Formula; Symmetry; System; Method; Result
Ga5AlAs3Sb3; Pm, No. 6; neutral Al on the Ga site (site 5 of 5), cell size N_atoms = 24; hybrid DFT (HSE06); "theoretical widest gap near the Fermi level 0.370 eV; theoretical gap between filled and empty levels 0.370 eV"
ZrCoPt2; I4/mmm, No. 139; -; DFT (PBEsol); net magnetic moment 0.35 μB/atom